Compound; Space group; System; Theory; dNN(Mn–S) at q = 0 [Å]; Mn displacement from the ideal lattice site, charge state 0 [Å]
ordered ZnSe₀.₂₅S₀.₇₅; P4̄3m; Mn incorporated on the Zn sublattice, ordered alloy; DD-RSH-CAM; 2.42; 0.03